Computed values

isolated slab with 8 metal-atom layers built from bulk P42/nmc Hf₀.₅Zr₀.₅O₂ in the (112) orientation, indices based on a 3.6 × 3.6 × 5.2 Å unit cell, layered Hf/Zr ordering, 2 adsorbed H₂O per face, 37 Å² surface cell
functional: one-shot HSE06 on r2SCAN+rVV10 orbitals and geometries
remark: not checked against measurements; it may have no barrier to the lower form; sensitive to the arrangement of H; only metastable; the k-mesh can miss a band edge
E_vac − E_VBM averaged over both surfaces: 7.56 eV
depth of the conduction band minimum below the vacuum level, averaged over both faces: 1.85 eV
calculated E_gap (counting any surface states): 5.71 eV

a free-standing (100) film of 6 cation layers cut from monoclinic (P21/c) ZrO2, with 4 H2O taken up on each face per 28 Å² cell
functional: HSE06 on r2SCAN+rVV10 geometries
remark: not checked against measurements; some molecules are loosely bound and turn easily; sensitive to the arrangement of H; the k-mesh can miss a band edge
surface ionization potential on the side where the vacuum level lies higher: 8.53 eV
ionisation potential referenced to the lower of the two faces' vacuum levels: 8.44 eV
EA (higher-vacuum-level surface): 3.20 eV
electron affinity χ at the face with the lower vacuum level: 3.11 eV
calculated E_gap (counting any surface states): 5.33 eV

Pca2_1 HfO₂ (101) slab in vacuum (8 cation layers), polar axis along c, 3 O per surface replaced by 2 F each, per 36 Å² cell
functional: r2SCAN+rVV10
remark: the same calculation in HSE06 missed its lab check; it may have no barrier to the lower form; only metastable; the k-mesh can miss a band edge
IE from the bulk valence band edge (P⁺ face): 8.89 eV
ionization energy (IE) from the bulk VBM at the face with negative polarization charge: 10.47 eV